compound & space group & theory & V/N [Å3/atom] \\
\hline
Sc$_3$Pt$_2$Ga & P4/mmm, No. 123 & r²SCAN & 18.0 \\
Mg$_6$CuIn$_3$ & P2$_1$/m, No. 11 & r²SCAN & 22.0 \\